Q: What does HSE06 hybrid DFT give for CsBi2F7 in Cmmm (+0.75% uniaxial strain along [001])?
A: The calculated smallest direct gap is 4.848 eV, the energy relative to the unstrained cell is 0.471 meV/atom and the uniaxial stress, positive in tension is 1.010 GPa.

Task: estimate the HSE06 hybrid DFT result for Cs4SiGeS6 in Cm (at 8 GPa).
Answer: calculated smallest direct gap 3.835 eV

Q: What does r2SCAN meta-GGA give for ordered MgS0.25Se0.75 in No. 121?
A: The calculated smallest direct gap is 3.449 eV.

Q: What does HSE06 hybrid DFT give for Ba2ZnTe2F2 in P-4m2 (+1.12% shear strain between [001] and [100])?
A: The calculated smallest direct gap is 2.399 eV.

Task: estimate the HSE06 hybrid DFT result for Mg2SiS4 in No. 227.
Answer: calculated smallest direct gap 2.239 eV

Q: What does DD-r2SCANH give for tetragonal PbTiO3?
A: The calculated smallest direct gap is 4.422 eV.

Q: What does BEEF-vdW give for ordered Mg0.75Cd0.25O in No. 65 (at 10 GPa)?
A: The calculated smallest direct gap is 2.933 eV.

Task: estimate the HSE06 hybrid DFT result for LiZn2GaS4 in No. 121 (at 5 GPa).
Answer: calculated smallest direct gap 4.032 eV